trigonal Ti$_{4}$Al$_{2}$CN [P$\bar{3}$m1, no. 164], (10$\bar{1}$0) surface plane, 7.8 Å thick layer by DFT-PBEsol → vacuum work function 3.93 eV
ZrSi2, (001) film, about 9 Å thick, with Ti for the outermost Zr by DFT-PBE → vacuum work function 4.60 eV
hexagonal HfC [P6$_{3}$mc, no. 186], (11$\bar{2}$0) surface plane, 3.8 Å thick layer by DFT-PBEsol → vacuum work function 3.73 eV [experiment: HfC (Fm-3m): work function 3.4 eV]
rocksalt CdS [Fm$\bar{3}$m, no. 225], (110) surface plane, 9.5 Å thick layer by DFT-PBEsol → vacuum work function 5.01 eV [experiment: CdS (P63mc): work function 4.7 eV]
epsilon-Ag3Sn [Pmmn], (100) surface, 4.9 Å film by PBE+D3(BJ) → vacuum work function 4.38 eV
monoclinic NbWS$_{2}$Se$_{2}$ [Cm, no. 8], freestanding sheet, layer count 1 by PBE+D3(BJ) (remark: doubtful) → vacuum work function 5.79 eV
orthorhombic Ru$_{2}$PSb [Pmn2$_{1}$, no. 31], (010) surface plane, 19.4 Å thick layer by r²SCAN+SOC → vacuum work function 4.48 eV
AgCuO4 [Imma], (110) surface, 8.1 Å film by DFT-PBEsol → vacuum work function 6.92 eV
rhombohedral LiFeO$_{2}$ [R$\bar{3}$m, no. 166], (11$\bar{2}$0) surface plane, 8.4 Å thick layer by DFT-r2SCAN (remark: doubtful) → vacuum work function 4.22 eV
D022 TiAl$_{3}$, (100) surface plane, 7.6 Å thick layer by WC → vacuum work function 4.37 eV
InBiPBr, freestanding sheet, biaxial strain ε$_{∥}$ = +2% by revTPSS (remark: doubtful) → vacuum work function 4.80 eV
fluorite-type CoSi$_{2}$, (111) surface plane, 9.2 Å thick layer by AM05 → vacuum work function 5.10 eV [experiment: CoSi2 (Fm-3m): work function 4.4 eV (approximate mid-value of reported values)]